{"compound": "InGaZnO4 in a low-density amorphous state at 4.75 g/cm³", "system": "Zn atom (with a share of the trapped electrons; neighbours O at 1.96 and 1.97 Å; nearest metal Ga at 2.40 Å; 4.02 Å from the defect) at an O vacancy holding one H (charge -1; as H on metal; the missing O was bonded to 1 Ga and 3 Zn; nearest metals Ga at 1.7 Å, Zn at 1.8 Å, Zn at 2.1 Å, Ga at 3.7 Å and In at 3.7 Å)", "method": "r2SCAN ΔSCF", "remark": "not checked against measurements; a learned potential made the glass; it may ionize in a larger cell; metals trap two of the electrons, and in HSE06 such forms are almost never as stable as charge +1; without the cell's charged background, about 0.2 eV higher per unit of positive charge", "core-level Zn 2p binding-energy shift (relative to its element's mean in the defect-free film) [eV]": -0.24}